{"formula": "CdZn3Te4", "sg": "Amm2", "case": "+2.4% uniaxial strain along [001], other dimensions held", "xc": "DFT (PBE)", "energy relative to the unstrained structure [meV per atom]": 2.980, "uniaxial stress (+ tensile, − compressive) [GPa]": 1.363}
{"formula": "HfTiZr2O8", "sg": "P-42m", "case": "-1% uniaxial strain along [001]", "xc": "DFT-LDA", "energy relative to the unstrained structure [meV per atom]": 1.180, "uniaxial stress (+ tensile, − compressive) [GPa]": -3.644}
{"formula": "NaLiBa6N2", "sg": "P-6m2", "case": "+1% biaxial strain in the (0001) plane", "xc": "MACE-MPA-0 (machine-learned potential)", "energy relative to the unstrained structure [meV per atom]": 0.604, "average in-plane stress (σ_xx + σ_yy)/2 (tensile > 0) [GPa]": 0.219}
{"formula": "Mg2Cd3Zn3O8", "sg": "P3m1", "case": "+2.4% uniaxial strain along [0001]", "xc": "DFT (PBEsol)", "energy relative to the unstrained structure [meV per atom]": 2.891, "uniaxial stress (+ tensile, − compressive) [GPa]": 3.072}
{"formula": "CaCu2O2", "sg": "I41/amd", "case": "+0.75% shear, axes [110] and [001]", "xc": "PBE+D3", "energy relative to the unstrained structure [meV per atom]": 0.084, "shearing stress (τ) [GPa]": 0.236}
{"formula": "WMoS3Se", "sg": "P3m1", "case": "-1.2% biaxial strain in the (0001) plane", "xc": "PET-OMat-S+D3(BJ) (machine-learned potential)", "energy relative to the unstrained structure [meV per atom]": 4.176, "average in-plane stress (σ_xx + σ_yy)/2 (tensile > 0) [GPa]": -3.152}
{"formula": "SnMgO2", "case": "free-standing 2D crystal, uniaxial Δa/a_0 = -3%, with a the shortest lattice vector", "xc": "PBE+D3", "energy relative to the unstrained structure [meV per atom]": 2.787, "uniaxial stress (tension positive) [N/m]": -0.748}
{"formula": "RbZn4As3", "sg": "P4/mmm", "case": "(001)-plane biaxial strain: +0.75%", "xc": "DFT (PBE)", "energy relative to the unstrained structure [meV per atom]": 0.691, "average in-plane stress (σ_xx + σ_yy)/2 (tensile > 0) [GPa]": 0.614}
{"formula": "cadmium telluride", "case": "+3.6% [001] uniaxial strain", "xc": "WC", "remark": "doubtful: it includes the strain energy of another functional's geometry", "energy relative to the unstrained structure [meV per atom]": 2.547}
{"formula": "PrOCl", "sg": "P4/nmm", "case": "+3% biaxial strain in the (001) plane", "xc": "SevenNet-0 (machine-learned potential)", "energy relative to the unstrained structure [meV per atom]": 10.80, "average in-plane stress (σ_xx + σ_yy)/2 (tensile > 0) [GPa]": 2.857}
{"formula": "ScBiMn2O6", "sg": "R3", "case": "+1.2% [0001] uniaxial strain", "xc": "MACE-MPA-0 (machine-learned potential)", "energy relative to the unstrained structure [meV per atom]": 0.779, "uniaxial stress (+ tensile, − compressive) [GPa]": 1.707}
{"formula": "cubic SrTiO3", "sg": "Pm-3m", "case": "+3% uniaxial strain along [111]", "xc": "SevenNet-l3i5 (machine-learned potential)", "energy relative to the unstrained structure [meV per atom]": 8.192, "uniaxial stress (+ tensile, − compressive) [GPa]": 7.114}
{"formula": "tantalum iridium telluride", "sg": "Pmn21", "case": "+2% biaxial strain in (001), no Poisson relaxation", "xc": "PBE+D3(BJ)", "energy relative to the unstrained structure [meV per atom]": 8.511, "average in-plane stress (σ_xx + σ_yy)/2 (tensile > 0) [GPa]": 2.605}
{"formula": "Si2GeSn", "sg": "P-4m2", "case": "(001)-plane biaxial strain: +1.2%", "xc": "DFT-LDA", "energy relative to the unstrained structure [meV per atom]": 2.461, "average in-plane stress (σ_xx + σ_yy)/2 (tensile > 0) [GPa]": 1.442}
{"formula": "InAlPSb", "sg": "Pmm2", "case": "-1.2% [001] uniaxial strain", "xc": "PBEsol+D3(BJ)", "energy relative to the unstrained structure [meV per atom]": 0.542, "uniaxial stress (+ tensile, − compressive) [GPa]": -0.611}
{"formula": "Ni2GeSi", "sg": "Pmm2", "case": "+0.8% [001] uniaxial strain", "xc": "MACE-MPA-0 (machine-learned potential)", "energy relative to the unstrained structure [meV per atom]": 0.716, "uniaxial stress (+ tensile, − compressive) [GPa]": 2.296}
{"formula": "GaAlAs2", "sg": "Cm", "case": "-1.6% biaxial strain in the (100) plane", "xc": "PET-MAD-S 1.6 (machine-learned potential)", "energy relative to the unstrained structure [meV per atom]": 5.938, "average in-plane stress (σ_xx + σ_yy)/2 (tensile > 0) [GPa]": -2.682}
{"formula": "HfZr4O10", "sg": "I4/m", "case": "(100)-plane biaxial strain: +1.5%", "xc": "SevenNet-l3i5 (machine-learned potential)", "energy relative to the unstrained structure [meV per atom]": 7.023, "average in-plane stress (σ_xx + σ_yy)/2 (tensile > 0) [GPa]": 6.643}
{"formula": "CsRbFe4As4", "sg": "Cmmm", "case": "-3.6% biaxial strain in the (100) plane, other dimensions held", "xc": "PET-OMat-S (machine-learned potential)", "energy relative to the unstrained structure [meV per atom]": 17.09, "average in-plane stress (σ_xx + σ_yy)/2 (tensile > 0) [GPa]": -3.934}
{"formula": "Sn4Se3STe4", "case": "sheet, +1% biaxial strain in its plane", "xc": "DFT (PBE)", "remark": "doubtful", "energy relative to the unstrained structure [meV per atom]": 1.635}
{"formula": "4H-silicon carbide", "case": "+1% [0001] uniaxial strain", "xc": "PET-OMAD-S (machine-learned potential)", "energy relative to the unstrained structure [meV per atom]": 1.675, "uniaxial stress (+ tensile, − compressive) [GPa]": 5.093}
{"formula": "cesium hexafluorotitanate", "sg": "P-3m1", "case": "-1.2% [1-100] uniaxial strain", "xc": "DFT-LDA", "energy relative to the unstrained structure [meV per atom]": 0.331, "uniaxial stress (+ tensile, − compressive) [GPa]": -0.513}
{"formula": "GaIn3N4", "sg": "P3m1", "case": "+1.8% shear strain between [11-20] and [0001]", "xc": "GFN1-xTB (tight binding)", "energy relative to the unstrained structure [meV per atom]": 0.442, "shearing stress (τ) [GPa]": 0.481}
{"formula": "K2GeF6", "sg": "P-3m1", "case": "+1% uniaxial strain along [0001], other dimensions held", "xc": "r2SCAN meta-GGA", "energy relative to the unstrained structure [meV per atom]": -0.087, "uniaxial stress (+ tensile, − compressive) [GPa]": 0.565}